DFT results

[ωB97M-V//r2SCAN+rVV10] H-covered Si(001)-2×1, strained by −1.5% in its plane, reaction H* + H* → H2(g) (recombinative desorption) at the two atoms of one dimer (Si-H and Si-H), 2.29 nm² cell (remark: r2SCAN+rVV10 missed its lab check on barriers): Ea = 2.92 eV, Ea,rev (from adsorbed products) = 0.65 eV
[rev-vdW-DF2//r2SCAN+rVV10] (0001) face of beta-Si3N4 carrying 6.0 NH2 and 6.0 NH groups per square nanometer, etch step (*N)2(*NH)Si(SH) + HF(g) + H2O(g) → (*N)2(*NH)SiF + H2O(g) + H2S(g) (HF replacing SH, with H2O as the proton's relay), 1.50 nm² cell (remark: r2SCAN+rVV10 missed its lab check on barriers; a barrierless path may exist; a higher saddle may lie on the way; a lower adsorbed state, with the proton already passed, may exist): activation energy from the adsorbed state = 1.62 eV
[RPBE//r2SCAN+rVV10] amorphous InGaZnO4 with 6.9 OH groups per square nanometer, reaction O-H* + ZnEt2 → O-ZnEt* + C2H6 (first ligand exchange), 1.16 nm² cell (remark: r2SCAN+rVV10 missed its lab check on barriers; one patch of a glass that a learned potential made): activation energy from the adsorbed state = 0.62 eV, ETS relative to separated reactants = 1.08 eV, Ea,rev (from adsorbed products) = 1.70 eV, overall energy barrier including desorption (largest rise from any state to a later one) = 1.08 eV
[optB88-vdW//r2SCAN+rVV10] amorphous SiO2 surface bearing 4.1 OH groups per nm², reaction toluidine → C7H8N* + H* (by N-H scission, opening one of the surface's Si-O bonds; toluidine = p-toluidine), 1.45 nm² cell (remark: r2SCAN+rVV10 missed its lab check on barriers; one patch of a glass that a learned potential made; the slab has a lower form): activation barrier from the adsorbed state = 1.52 eV, ETS relative to the separated reactants = 0.15 eV